Calculated properties

When the reaction Hf-O + H2S → Hf-SH + H-O of one molecule with one Hf-O bond in glassy HfSiO4 (one typical bond, r = 2.02 Å, θ(Hf–O–Hf) = 113°/147° to it, nearest neighbors of attacked Hf: 6 O, of leaving O: 3 Hf) is calculated with PBE0-D3(BJ) on r2SCAN+rVV10 geometries (remark: not checked against measurements; a learned potential made the glass; other bonds change too; the search is unsure in glasses with a metal; includes a lasting rearrangement of the glass), the insertion energy of the intact molecule from the gas phase to a site beside the bond in the empty glass is 0.49 eV. We ran PBE0-D3(BJ) on r2SCAN+rVV10 geometries on the reaction Si-CH3 + HBr → Si-Br + CH4 of one molecule with one Si-CH3 bond in Si30C10O55H30 model of organosilicate glass (SiCOH) with a methyl-to-silicon ratio of 1:3 (for one 1.84 Å Si–C bond selected for low transition-state energy, attacked Si coordinated by 3 O and 1 C, leaving C by 3 H and 1 Si, at 111°, 111° and 111° to the breaking bond) (remark: not checked against measurements; the glass is a bond-switching model) and found that its insertion energy of the intact molecule from the gas phase to a site beside the bond in the empty glass is -0.41 eV. When the reaction Si-N + HCl → Si-Cl + H-N of one molecule with one Si-N bond in Si52N56H16 supercell representing Si-rich amorphous SiN:H with 13 at% H (at one 1.73 Å bond picked as typical, with the attacked Si bonded to 1 H, 2 N and 1 Si, and the leaving N to 3 Si at angles of 108° and 127° to the bond) is calculated with rev-vdW-DF2 on r2SCAN+rVV10 geometries (remark: not checked against measurements; the glass is a bond-switching model), the insertion energy of the intact molecule from the gas phase to a site beside the bond in the empty glass is -0.43 eV. We ran PBE0-D3(BJ) on r2SCAN+rVV10 geometries on the reaction Ga-O + H2 → Ga-H + H-O of one molecule with one Ga-O bond in glassy Ga2O3 (for cleavage of one 1.79 Å bond selected for a low transition-state energy, where the attacked Ga has 4 O neighbors and the departing O has 2 Ga neighbors, with an Ga–O–Ga angle of 103°) (remark: not checked against measurements; a learned potential made the glass; other bonds change too; the search is unsure in glasses with a metal; includes a lasting rearrangement of the glass) and found that its insertion energy of the intact molecule from the gas phase to a site beside the bond in the empty glass is 0.16 eV. We ran r2SCAN on r2SCAN+rVV10 geometries on the reaction Si-CH3 + HBr → Si-Br + CH4 of one molecule with one Si-CH3 bond in organosilicate glass (SiCOH) with one methyl group to each Si (modelled as Si22C22O33H66) (at one 1.85 Å bond picked for a low transition state, with the attacked Si bonded to 2 O and 2 C, and the leaving C to 3 H and 1 Si at angles of 111°, 111° and 113° to the bond) (remark: not checked against measurements; the glass is a bond-switching model) and found that its insertion energy of the intact molecule from the gas phase to a site beside the bond in the empty glass is -0.04 eV. When the reaction Al-O + HBr → Al-Br + H-O of one molecule with one Al-O bond in glassy Al2SiO5 (one typical bond, r = 1.81 Å, θ(Al–O–Al) = 110°/115° to it, nearest neighbors of attacked Al: 4 O, of leaving O: 3 Al) is calculated with rev-vdW-DF2 on r2SCAN+rVV10 geometries (remark: not checked against measurements; a learned potential made the glass; the search is unsure in glasses with a metal), the insertion energy of the intact molecule from the gas phase to a site beside the bond in the empty glass is 2.04 eV. When the reaction In-O + NH3 → In-NH2 + H-O of one molecule with one In-O bond in glassy In2O3 (reaction at one typical 2.15 Å bond, where the attacked In has 5 O ligands and the departing O binds 4 In at 99°, 102° and 107° to that bond) is calculated with rev-vdW-DF2 on r2SCAN+rVV10 geometries (remark: not checked against measurements; a learned potential made the glass; other bonds change too; the search is unsure in glasses with a metal), the insertion energy of the intact molecule from the gas phase to a site beside the bond in the empty glass is 2.77 eV. We ran PBE0-D3(BJ) on r2SCAN+rVV10 geometries on the reaction Si-C + H2S → Si-SH + H-C of one molecule with one Si-C bond in amorphous SiOCN containing 11 atomic percent hydrogen (modeled as Si40O40N18C10H14) (1.98 Å bond (chosen for low TS and low product), Si attacked with 2 O, 1 N and 1 C neighbours, leaving C with 2 H and 2 Si neighbours at 97°, 109° and 140° to the bond) (remark: not checked against measurements; the glass is a bond-switching model; includes a lasting rearrangement of the glass) and found that its insertion energy of the intact molecule from the gas phase to a site beside the bond in the empty glass is 0.06 eV.